Task: estimate the rev-vdW-DF2 result for an ordered monolayer of the silanetriol C11H26O4Si (O-H* + R-Si(OH)3 → O-Si(OH)2R* + H2O, R = 11-hydroxyundecyl) on α-cristobalite SiO2(101) slab with a single-silanol surface coverage of 4.9 per nm² (4.9 × 10¹⁴ molecules/cm², 2 per cell) (remark: this kind of calculation missed its lab check; such changes were mostly too negative; the silanes aren't cross-linked).
Answer: ΔWF upon coating (vacuum-level offset, band bending not included) 1.10 eV